Simulation summary

AuBa2I2 [R-3m, #166]
functional: rev-vdW-DF2
formation energy from the elements: -1.26 eV atom⁻¹

Ge2TeS3 [C2, #5]
functional: r2SCAN+rVV10
formation energy from the elements: -0.28 eV atom⁻¹